First-principles data

1. TiAu2Ga (P4/mmm): r²SCAN-L N(E) within ~0.2 eV of E_F 0.575 states/eV per atom, ⟨v_F⟩ 5.319 10⁵ m/s, spin polarization near E_F 8.13 %, maximum atom-resolved spin moment 0.751 μ_B
2. triclinic C16H4F6P2Te2 (P-1, triclinic): r²SCAN+D3(BJ) enthalpy of formation -0.27 eV per atom